Simulation summary

## Ca2SnPb3Te6 [C2]
DFT (PBEsol) results
remark: doubtful: it relaxed to a cell whose proportions differ from the given one's by over 8%
formation enthalpy: -0.77 eV atom⁻¹

## InB3N4 [P-4m2]
r2SCAN meta-GGA results
formation enthalpy: -0.55 eV atom⁻¹

## Ru2AuAl3 [Cmmm]
vdW-DF3-opt1 results
formation enthalpy: -0.64 eV atom⁻¹

## RbHgAlF6 [P312]
r2SCAN meta-GGA results
formation enthalpy: -2.94 eV atom⁻¹

## SnBa2Ge [Amm2]
optB88-vdW results
formation enthalpy: -0.70 eV atom⁻¹

## Ni2V2CaBaSb4 [C222]
vdW-DF results
remark: doubtful: it includes the strain energy of another functional's geometry
formation enthalpy: -0.32 eV atom⁻¹

## α-AlAgO2
RPA@r²SCAN results
formation enthalpy: -2.21 eV atom⁻¹

## HgAg2SiS2Se2 [C2]
SCAN results
remark: doubtful: it includes the strain energy of another functional's geometry
formation enthalpy: -0.34 eV atom⁻¹